Simulation summary

crystal; symmetry; theory; calculated E_gap [eV]
Bi3Cu3Ag; #107; PBEsol; 0.00
PbLu; #141; HSE06; 0.00